First-principles data

| Formula | Space group | Case | Theory | Remark | Formation enthalpy [eV/atom] |
|---|---|---|---|---|---|
| Ti6CON | P42nm | - | N12 | - | -1.3 |
| Ca3Cu4Ga4 | I-43m | - | r2SCAN | - | -0.4 |
| TaNb3Se3S3 | Pm, no. 6 | - | LDA | doubtful: it includes the strain energy of another functional's geometry | -1.1 |
| Ni4Cu | I4/m, no. 87 | - | r2SCAN | doubtful: it includes the strain energy of another functional's geometry | 0.0 |
| Ba6SeS4 | C2/m, no. 12 | - | r2SCAN | - | -2.2 |
| HfZr2PtAu2Al3 | Amm2 | - | vdW-DF-C09 | doubtful: it includes the strain energy of another functional's geometry | -0.8 |
| BiIn2GaS6 | P21/m, no. 11 | - | PBEsol | - | -0.6 |
| Ba3Ca3As4P2 | R32, no. 155 | - | optB88-vdW | doubtful: it includes the strain energy of another functional's geometry | -1.2 |
| TiCo2NiSi2 | Pmn21 | - | OFR2 | doubtful: it includes the strain energy of another functional's geometry | -0.6 |
| Au8CuSn2 | C2/m, no. 12 | - | HSE06 | - | 0.0 |
| Sn3S4Se2 | C2/m | sheet, 1 layer | PBEsol+D3(BJ) | doubtful: it includes the strain energy of another functional's geometry | -0.4 |
| PbAl2S4 | P4/nbm, no. 125 | - | PBEsol | - | -1.0 |
| CsRbH2Cl4 | I422 | - | SCAN+rVV10 | - | -1.5 |
| Rb2SrSn2Se4 | C2/m | - | LDA | doubtful: it includes the strain energy of another functional's geometry | -1.1 |
| V5B2C | I4/mcm, no. 140 | - | r2SCAN | - | -0.6 |
| Pd8Ga2Ge | Immm, no. 71 | - | PET-OMAD-S (machine-learned potential) | - | -0.5 |
| Rb4KNaAs2 | P-6m2 | - | r2SCAN | - | -0.4 |
| Cd4SnSe5 | I4/mmm, no. 139 | - | PET-OMat-S (machine-learned potential) | - | -0.5 |
| CoIr5Cu2Al6 | Pm, no. 6 | - | PBEsol | - | -0.2 |
| Cd3HgS3Te | Pmm2, no. 25 | - | HSE06 | doubtful: it includes the strain energy of another functional's geometry | -0.6 |
| Hg2Zn2STe3 | Cm | - | r2SCAN+D4 | - | -0.4 |
| WTi3Mo2C6 | C2/m, no. 12 | - | PET-OMat-S (machine-learned potential) | - | -0.5 |
| MgSc2Fe | P4/mmm | - | HSE06 | doubtful: it includes the strain energy of another functional's geometry | 0.0 |
| MgIn2Y3Zn3 | Amm2, no. 38 | - | PET-OMAD-S (machine-learned potential) | - | -0.5 |
| Ru5Ir3AgCu | P3m1, no. 156 | - | AM05 | doubtful: it includes the strain energy of another functional's geometry | 0.2 |
| K7LiO4 | P-43m | - | r2SCAN | - | -1.1 |
| IrCo2Al4 | R-3m, no. 166 | - | HSE06 | doubtful: it includes the strain energy of another functional's geometry | -0.5 |
| Sc3Sn | Pm-3m | - | PET-OMAD-S (machine-learned potential) | - | -0.5 |
| La6P5S | C2/m, no. 12 | - | r2SCAN | - | -2.0 |
| GaTeSiAs | P3m1, no. 156 | two-dimensional crystal, 1-layer slab | r2SCAN+D3(BJ) | - | -0.1 |
| NbPtS2Se2 | Pm, no. 6 | - | r2SCAN+D3(BJ) | - | -0.7 |
| MgScIrNi | F-43m, no. 216 | - | PET-OMat-S (machine-learned potential) | - | -0.6 |